gaseous PO(OH), name: hydroxooxophosphorus / r²SCAN-D4//ωB97X-D3(BJ) (remark: not checked against measurements) / vertical ionization energy: 10.97 eV / adiabatic ionization energy: 10.64 eV / adiabatic electron affinity: 0.47 eV / anion vertical detachment energy: 0.69 eV
gaseous ScOBr, name: bromooxoscandium / PBE0-D3(BJ)//ωB97X-D3(BJ) (remark: not checked against measurements) / vertical ionization energy: 9.73 eV / adiabatic ionization energy: 9.35 eV / vertical electron affinity: 1.31 eV / adiabatic electron affinity: 1.42 eV / anion vertical detachment energy: 1.49 eV
gaseous Ge(SH), name: (sulfanyl)germanium / CCSD(T)//ωB97X-D3(BJ) (remark: not checked against measurements) / vertical ionization energy: 7.40 eV / adiabatic ionization energy: 7.34 eV / vertical electron affinity: 0.83 eV / adiabatic electron affinity: 1.00 eV / anion vertical detachment energy: 1.13 eV
gaseous MgCl(SMe), name: chloro(methanethiolato)magnesium / CCSD(T)//ωB97X-D3(BJ) (remark: not checked against measurements) / vertical ionization energy: 9.11 eV / adiabatic ionization energy: 8.85 eV / vertical electron affinity: 0.30 eV / adiabatic electron affinity: 0.99 eV / anion vertical detachment energy: 1.68 eV
gaseous SiH(NSi2H6), name: (disilylamido)hydridosilicon / CCSD(T)//ωB97X-D3(BJ) (remark: not checked against measurements) / vertical ionization energy: 8.79 eV / adiabatic ionization energy: 8.17 eV / vertical electron affinity: 0.48 eV / adiabatic electron affinity: 0.80 eV / anion vertical detachment energy: 1.06 eV
gaseous ZnEt(NEt2), name: (diethylamido)(ethyl)zinc / B2GP-PLYP-D3(BJ)//ωB97X-D3(BJ) (remark: not checked against measurements) / vertical ionization energy: 7.35 eV / adiabatic ionization energy: 7.13 eV
gaseous SbHCl, name: chlorohydridoantimony / CCSD(T)//ωB97X-D3(BJ) (remark: not checked against measurements) / vertical ionization energy: 8.45 eV / adiabatic ionization energy: 8.42 eV / vertical electron affinity: 1.50 eV / adiabatic electron affinity: 1.65 eV / anion vertical detachment energy: 1.70 eV
gaseous PdOF, name: fluorooxopalladium / CCSD(T)//ωB97X-D3(BJ) (remark: not checked against measurements) / vertical ionization energy: 11.20 eV / adiabatic ionization energy: 11.11 eV / vertical electron affinity: 3.06 eV / adiabatic electron affinity: 3.13 eV / anion vertical detachment energy: 3.22 eV
gaseous V(SH), name: (sulfanyl)vanadium / B2GP-PLYP-D3(BJ)//ωB97X-D3(BJ) (remark: not checked against measurements) / vertical ionization energy: 6.92 eV / adiabatic ionization energy: 6.90 eV / adiabatic electron affinity: 1.05 eV
gaseous Ge(CH2Ph)Cl3, name: (benzyl)trichlorogermane / B2GP-PLYP-D3(BJ)//ωB97X-D3(BJ) (remark: not checked against measurements) / vertical ionization energy: 9.06 eV / adiabatic ionization energy: 8.77 eV / adiabatic electron affinity: 1.34 eV / anion vertical detachment energy: 3.15 eV
gaseous Ca(OH), name: hydroxocalcium / ωB97M-V//ωB97X-D3(BJ) (remark: not checked against measurements) / vertical ionization energy: 5.42 eV / adiabatic ionization energy: 5.37 eV / vertical electron affinity: 0.77 eV / adiabatic electron affinity: 0.82 eV / anion vertical detachment energy: 0.82 eV
gaseous CpH, name: cyclopentadiene / B2GP-PLYP-D3(BJ)//ωB97X-D3(BJ) / vertical ionization energy: 8.57 eV / adiabatic ionization energy: 8.35 eV
gaseous BaH2, name: barium dihydride / CCSD(T)//ωB97X-D3(BJ) (remark: not checked against measurements) / vertical ionization energy: 7.41 eV / adiabatic ionization energy (the cation is rearranged): 5.11 eV / vertical electron affinity: 0.55 eV / adiabatic electron affinity: 0.63 eV / anion vertical detachment energy: 0.65 eV
gaseous WOCl2, name: dichlorooxotungsten / B2GP-PLYP-D3(BJ)//ωB97X-D3(BJ) (remark: not checked against measurements; a ground state's spin is unsure) / vertical ionization energy: 8.82 eV / adiabatic ionization energy: 8.56 eV / vertical electron affinity: 1.92 eV / adiabatic electron affinity: 1.98 eV
gaseous SnF4(PMe3), name: tetrafluoro(trimethylphosphine)tin / PBE0-D3(BJ)//ωB97X-D3(BJ) (remark: not checked against measurements) / vertical ionization energy: 10.30 eV / adiabatic ionization energy: 8.87 eV / adiabatic electron affinity: 1.24 eV / anion vertical detachment energy: 2.65 eV
gaseous GaMe(OH2), name: aqua(methyl)gallium / B2GP-PLYP-D3(BJ)//ωB97X-D3(BJ) (remark: not checked against measurements) / vertical ionization energy: 7.24 eV / adiabatic ionization energy: 6.91 eV